Computed values

formula	symmetry	case	functional	workfunction [eV]
Y3Zr2N4 (yttrium zirconium nitride)	P-3m1	(01-13) surface plane	r²SCAN	2.47
C15 Laves phase BaPd2(111) surface	Fd-3m	-	r²SCAN	2.17